Within HSE06, Ti$_{2}$WSi$_{2}$C$_{5}$ in R3m, No. 160 (remark: doubtful: it includes the strain energy of another functional's geometry) is found to have an enthalpy of formation of 0.01 eV per atom.
Within r2SCAN, Ti₈Fe₆IrPt in I4/mmm is found to have an enthalpy of formation of -0.38 eV per atom.